r²SCAN+SOC gives tetragonal Ta2Al in I41/amd, #141 (remark: doubtful: the average over energy may be far from the value at the Fermi level itself, and can even change the other way) a DOS near E_F (about ±0.4 eV) of 0.475 states/eV per atom.
DFT (LDA) predicts that aluminum at the boron position in hexagonal niobium diboride (x_Al = 12.5%) has a DOS near E_F (about ±0.4 eV) of 0.329 states/eV per atom.
DFT-r2SCAN predicts that orthorhombic Ti3Co2IrRh3Al3 in Imm2, #44 has a DOS near E_F (about ±0.4 eV) of 0.456 states/eV per atom, a Voigt–Reuss–Hill shear modulus of 99.78 GPa, a Young's modulus (Voigt–Reuss–Hill average) of 259.1 GPa, an energy of mixing ΔE_mix (reference states: TiIrRhAl and TiCoRhAl, both in space group I-4m2) of 49.59 meV atom⁻¹, a Hill-averaged Poisson ratio of 0.299 and a polycrystalline P-wave velocity of 6.330 km/s.
AM05 gives a neutral palladium vacancy (site 2 of 4) in tetragonal Mg2TiPd9 in P4/mmm, #123 (48 atoms/cell) a DOS near E_F (about ±0.4 eV) of 0.827 states/eV per atom.
r²SCAN+D3(BJ) predicts that a neutral zinc vacancy in trigonal Hf3AuCu2Zn3 in P31m, #157 (27 atoms/cell) has a DOS near E_F (about ±0.4 eV) of 0.622 states/eV per atom.
DFT-r2SCAN predicts that orthorhombic Ca2Mn2CuNiAs4 in I212121, #24 has a DOS near E_F (about ±0.4 eV) of 0.371 states/eV per atom, a spin polarization near the Fermi level of 3.91 %, a maximum atom-resolved spin moment of 3.988 μ_B and an energy of mixing ΔE_mix (reference states: Ca2Cu3NiAs4 and Ca2Mn3NiAs4, both in space group P-4m2) of -13.47 meV atom⁻¹.
DFT-PBEsol predicts that hexagonal Co11Cu3 in P-6m2, #187 has a DOS near E_F (about ±0.4 eV) of 0.969 states/eV per atom, a spin polarization near the Fermi level of -47.35 %, a Voigt–Reuss–Hill shear modulus of 92.88 GPa, a Young's modulus (Voigt–Reuss–Hill average) of 244.5 GPa, a c11 of 365.4 GPa and a c12 of 196.1 GPa.
r²SCAN+SOC predicts that cadmium at the aluminum position in orthorhombic YGa4Al in Pmma, #51 (sublattice concentration 1/4) has a DOS near E_F (about ±0.4 eV) of 0.347 states/eV per atom.
DFT-HSE06 gives a neutral palladium vacancy (next to 8 Cu and 4 Pd) in orthorhombic Pd3Cu5 in Cmmm, #65 (32 atoms/cell) a DOS near E_F (about ±0.4 eV) of 0.230 states/eV per atom.
DFT-r2SCAN predicts that monoclinic La8RuIrPt2 in P2/m, #10 has a DOS near E_F (about ±0.4 eV) of 0.945 states/eV per atom.
HSEsol gives Ti substituting for Cr in HfWCr4 in F-43m (1 in 16) a DOS near E_F (about ±0.4 eV) of 0.501 states/eV per atom.
DFT-r2SCAN gives silicon at the carbon position (next to 6 Hf) in rhombohedral Hf2Nb2WC5 in R3m, #160 (sublattice concentration 1/20) a DOS near E_F (about ±0.4 eV) of 0.275 states/eV per atom.
PBEsol+U gives fluorite plutonium dioxide (remark: doubtful) a DOS near E_F (about ±0.4 eV) of 0.761 states/eV per atom and a spin polarization near the Fermi level of 100 %.
DFT-HSE06 gives silver at the palladium position (site 2 of 4) in tetragonal Pd9Au2Zn in P4/mmm, #123 (sublattice concentration 1/36) a DOS near E_F (about ±0.4 eV) of 0.691 states/eV per atom.
BEEF-vdW gives rhombohedral BaPt3 in R-3m, #166 a DOS near E_F (about ±0.4 eV) of 0.480 states/eV per atom.
HSE12s gives silicon at the aluminum position in hexagonal LaGaAl in P63/mmc, #194 (sublattice concentration 1/8) a DOS near E_F (about ±0.4 eV) of 0.436 states/eV per atom.
r²SCAN+rVV10 predicts that trigonal RuNiCu8Al2 in P3m1, #156 has a DOS near E_F (about ±0.4 eV) of 0.508 states/eV per atom.
DFT-PBEsol predicts that a neutral sulfur vacancy in rhombohedral AlSnS2 in R-3m, #166 (28 atoms/cell) has a DOS near E_F (about ±0.4 eV) of 0.132 states/eV per atom.
r²SCAN+rVV10 predicts that tungsten at the zirconium position (site 2 of 2) in tetragonal Zr4NbC5 in I4/mmm, #139 (x_W = 25%) has a DOS near E_F (about ±0.4 eV) of 0.307 states/eV per atom.
DFT-r2SCAN predicts that Hf4SiP in P4/mcc has a DOS near E_F (about ±0.4 eV) of 0.357 states/eV per atom.
DFT-r2SCAN gives monoclinic Sr4Pd6Cu2SnSb7 in Cm, #8 (middle impurity pair) a DOS near E_F (about ±0.4 eV) of 0.395 states/eV per atom.
HISS gives trigonal Ti3S4Se2 in P3m1, #156 a DOS near E_F (about ±0.4 eV) of 0.067 states/eV per atom.
DFT-r2SCAN predicts that a neutral sulfur-on-carbon antisite defect (next to 3 Hf and 3 Zr) in trigonal ordered Hf1.5Zr0.5CS in P3m1, #156 (32 atoms/cell) has a DOS near E_F (about ±0.4 eV) of 0.273 states/eV per atom.
r²SCAN+rVV10 predicts that rhombohedral ScHfN2 in R-3m, #166 has a DOS near E_F (about ±0.4 eV) of 0.205 states/eV per atom.